Simulation summary

formula; space group; case; theory; remark; result; lab value
zinc-blende mercuric selenide; -; Sn-for-Se substitution (Sn_Se), Sn doping level: 6.25%; LC-ωPBE; doubtful: a hybrid seldom loses a moment, so this one has probably kept a false state from its start; "calculated largest eigenvalue gap in the neighborhood of the Fermi level 0.758 eV; calculated occupied-unoccupied gap 0.000 eV; total magnetic moment per cell 0.000 μB; max. atomic spin moment ms 0.000 μB"; undoped HgSe (F-43m): band gap 0.0 eV (zero-gap material)
triclinic In7P5Sb2; P1, #1; Ru-for-In substitution (Ru_In) (site 1 of 7), sublattice concentration 1/14; HSE06; -; calculated occupied-unoccupied gap 0.000 eV; -
NiV2O6; C2/c; neutral V vacancy, 36-atom cell; PBEsol; doubtful: the cell isn't fully relaxed; calculated occupied-unoccupied gap 0.133 eV; -
hexagonal Pt2Zn3Sn2; P6_3/mmc, #194; Ag-for-Zn substitution (Ag_Zn) (9-fold site), sublattice concentration 1/18; r²SCAN; -; mean density of states in a window of roughly ±0.4 eV centred on EF 0.271 states/eV per atom; -
(11-20) rhombohedral Ba2NiZn surface; R3m, #160; 4.3-Å-thick slab; r²SCAN; -; workfunction 2.37 eV; -
(110) monoclinic SrAgO2 surface; C2/m, #12; 20.0-Å-thick slab; r2SCAN+rVV10; -; γ_surf 1.63 J/m2; -
hexagonal FeAl6Si2; P-62m, #189; Ga-for-Si substitution (Ga_Si), sublattice concentration 1/6; OFR2; -; mean density of states in a window of roughly ±0.4 eV centred on EF 0.383 states/eV per atom; -
(100) tetragonal LaRhNiP2 surface; P4/nmm, #129; 10.2-Å-thick slab; HSE06; -; workfunction 3.83 eV; -
A15 Mo3Sn; Pm-3n; W substituting for Sn, 1 in 8; HSE06; -; mean density of states in a window of roughly ±0.4 eV centred on EF 0.503 states/eV per atom; -
monoclinic Ag2CdSiSeTe3; Cm, #8; neutral Te on the Se site (Te_Se), 32-atom simulation cell; HSE06; -; "calculated largest eigenvalue gap in the neighborhood of the Fermi level 1.092 eV; calculated occupied-unoccupied gap 1.092 eV"; -
rhombohedral Mg3Ag4Al; R-3m, #166; neutral Mg on the Al site (Mg_Al), 32-atom cell, μi = μi(pure element); optPBE-vdW; doubtful: it includes the strain energy of another functional's geometry; E_f -0.22 eV; -
tetragonal SrMgPdSi2; I-4m2, #119; Co-for-Pd substitution (Co_Pd), sublattice concentration 1/5; SCAN+rVV10; doubtful: it includes the strain energy of another functional's geometry; substitution energy 1.66 eV; -
monoclinic Pd6NiCu; C2/m, #12; neutral missing Pd atom (V_Pd) (next to 3 Cu, 1 Ni and 8 Pd), 32-atom cell, μi = μi(pure element); BEEF-vdW; doubtful: it includes the strain energy of another functional's geometry; E_f 0.89 eV; -
tetragonal Ta2Ni3; P4/nmm, #129; Nb-for-Ta substitution (Nb_Ta) (10-fold site), sublattice concentration 1/16; r²SCAN; -; "lattice constant a 3.144 Å; lattice constant c 13.61 Å; average distance from the dopant site to its 10 nearest neighbors 2.588 Å; relative variation of the volume per atom 0.050 %"; -
MgTiNi4; F-43m; neutral Ni-on-Ti antisite, 24-atom cell, from the pure elements; LDA; doubtful: it includes the strain energy of another functional's geometry; E_f 2.21 eV; -
monoclinic Li2HgSnS3Te; Cm, #8; -; SG4; -; cell volume per atom 24.3 Å3/atom; -
triclinic BaFeN3; P-1, #2; neutral missing N atom (V_N) (site 1 of 3), 30-atom simulation cell; r²SCAN; doubtful: the average over energy may be far from the value at the Fermi level itself, and can even change the other way; "mean density of states in a window of roughly ±0.4 eV centred on EF 0.237 states/eV per atom; spin polarisation in the vicinity of the Fermi level 7.95 %"; -
triclinic KRb2Pb2Cl8; P-1, #2; -; PBEsol; doubtful: the average over energy may be far from the value at the Fermi level itself, and can even change the other way; mean density of states in a window of roughly ±0.4 eV centred on EF 0.312 states/eV per atom; -
cubic BZO; Pm-3m, #221; As-for-O substitution (As_O), sublattice concentration 1/24; r²SCAN; -; "average distance from the dopant site to its 2 nearest neighbors 2.485 Å; relative variation of the volume per atom 3.558 %"; -
Ti4In3; -; (0001)-oriented film, film thickness ca. 12 Å, {0001} surface in the underlying hexagonal setting, Mg substitution at the outermost In positions; PBEsol; -; "mean density of states in a window of roughly ±0.2 eV centred on EF 1.396 states/eV per atom; spin polarisation in the vicinity of the Fermi level 2.58 %; max. atomic spin moment ms 1.024 μB"; -
cubic TiNbV4; F-43m, #216; -; HSE06; -; mean density of states in a window of roughly ±0.4 eV centred on EF 1.352 states/eV per atom; -
rhombohedral PbNb2V2O11; R-3m, #166; -; PBEsol; -; cell volume per atom 15.0 Å3/atom; -
tetragonal HfAg3; P4/nmm, #129; neutral missing Hf atom (V_Hf), supercell size: 32 atoms, chemical potential limit: Hf-rich; r²SCAN; -; E_f 3.13 eV; -
(100) monoclinic Sc5Fe surface; C2/m, #12; 10.2-Å-thick slab; HSE06; doubtful: it includes the strain energy of another functional's geometry; γ_surf 1.10 J/m2; -
Pt3CuAl6; P3m1; (11-20) surface, 8.4 Å film; LDA; doubtful: it includes the strain energy of another functional's geometry; γ_surf 1.58 J/m2; -
(100) tetragonal SrIrCoB2 surface; I-4m2, #119; 7.5-Å-thick slab; BEEF-vdW; -; workfunction 4.19 eV; -
rhombohedral NaUO4; R-3m, #166; -; r²SCAN; -; mean density of states in a window of roughly ±0.4 eV centred on EF 0.384 states/eV per atom; -
Ta3Nb2Fe; Cmmm; (010) surface, 13.5 Å film; r2SCAN+rVV10; doubtful: it includes the strain energy of another functional's geometry; γ_surf 2.78 J/m2; -
hexagonal MnNi6Sb; P-6m2, #187; Pt-for-Ni substitution (Pt_Ni) (site 2 of 2), sublattice concentration 1/18; PBEsol; not the ground state; "mean density of states in a window of roughly ±0.4 eV centred on EF 1.098 states/eV per atom; spin polarisation in the vicinity of the Fermi level 5.97 %; total magnetic moment per cell 13.86 μB; max. atomic spin moment ms 3.404 μB"; -
(100) orthorhombic Cr5Al surface; Cmmm, #65; 8.2-Å-thick slab; optB86b-vdW; doubtful; "mean density of states in a window of roughly ±0.2 eV centred on EF 0.887 states/eV per atom; spin polarisation in the vicinity of the Fermi level 0.20 %; max. atomic spin moment ms 1.788 μB"; -
tetragonal Mg5Au3; I4/mcm, #140; -; PBEsol; without LO-TO splitting; ω_max(Γ) 435 1/cm; -
(001) orthorhombic BaCu2S2 surface; Pnma, #62; 15.3-Å-thick slab; r²SCAN; -; γ_surf 0.68 J/m2; -